Q: What does RPBE on rescaled r²SCAN geometries give for a freestanding 1.12 nm thick membrane with (111) surface orientation, made of ruthenium monoaluminide (space group Pm-3m) (13-atomic-layer slab, Al termination on both surfaces, ordered F overlayer adsorbed on the upper one at a coverage of 6.5 atoms/nm²)?
A: The density of states at the Fermi energy per conductor atom is 1.00 states/(eV atom).

Task: estimate the r²SCAN result for a freestanding 1.76 nm thick membrane with (100) surface orientation, made of tantalum(III) nitride (space group Fm-3m) (8-layer slab).
Answer: N(E<sub>F</sub>) 0.360 states/(eV atom)